Relaxed structures from a DFT study of Ruddlesden-Popper Ba2HfO4; (001) film at 0% biaxial strain

They can include metastable forms, forms that only their symmetry keeps from distorting, and reference structures, such as a clean host or a free molecule. Many lattices were held, and may come from another functional. Learned potentials proposed many of the starting structures, and made any amorphous part.

A crystal, started in the Ruddlesden–Popper n = 1 structure (Ba2HfO4), relaxed in r2SCAN+rVV10 while clamped as a (001) film:
{"group": "I4/mmm", "cell": {"a": 4.152, "c": 13.436}, "sites": [["Ba", "4e", 0, 0, 0.3523], ["Hf", "2a", 0, 0, 0], ["O", "4c", 0, 0.5, 0], ["O", "4e", 0, 0, 0.1564]]}
